First-principles data

Mo (Im-3m, #229), interstitial C paired with interstitial N, 108-atom host supercell by PBEsol on rescaled r2SCAN geometries (remark: not checked against measurements; the interaction reaches far, so further shells and periodic images may matter; only an order of magnitude, with no vibrational entropy) -> log10 of the equilibrium pairing constant (the pairs' concentration over the product of the lone atoms', all per host atom, in dilute solution at 100 °C) 5.6, log10 of the equilibrium pairing constant (the pairs' concentration over the product of the lone atoms', all per host atom, in dilute solution at 400 °C) 3.5
Ru (P63/mmc, #194), substitutional Al-S pair (both on Ru sites), 96-atom host supercell by r²SCAN (remark: not checked against measurements; the interaction reaches far, so further shells and periodic images may matter; only an order of magnitude, with no vibrational entropy) -> log10 of the equilibrium pairing constant (the pairs' concentration over the product of the lone atoms', all per host atom, in dilute solution at 100 °C) 4.6, log10 of the equilibrium pairing constant (the pairs' concentration over the product of the lone atoms', all per host atom, in dilute solution at 400 °C) 2.8
Cu (Fm-3m, #225), substitutional-interstitial Ag-B pair (Ag on the Cu site), 108-atom host supercell by r²SCAN (remark: not checked against measurements; the lone B has another site of nearly the same energy; only an order of magnitude, with no vibrational entropy) -> log10 of the equilibrium pairing constant (the pairs' concentration over the product of the lone atoms', all per host atom, in dilute solution at 100 °C) 2.4, log10 of the equilibrium pairing constant (the pairs' concentration over the product of the lone atoms', all per host atom, in dilute solution at 400 °C) 1.9